- Zn2SiS4 in I-42m: AMSET without the carriers' screening of phonons (r²SCAN's bands fitted to HSE06's, with spin-orbit coupling) relative contribution of polar optical phonons to hole scattering in the pure crystal at 600 K 98 %, thermoelectric power factor (PF) anisotropy ratio, best/worst axis, with hole doping optimized for the best axis (AMSET, T = 600 K) 1.1, AMSET best-axis power factor S²σ at optimal hole doping at 600 K 6.5 μW/(cm K²), electrical conductivity σ computed with AMSET for 10¹⁹ cm⁻³ hole doping at 600 K 5 S/cm, AMSET-calculated mobility at 600 K for a hole concentration of 10¹⁹ cm⁻³ 3 cm²/Vs
- Hf3NbC4 in Pm-3m, #221: r2SCAN bulk modulus 263 GPa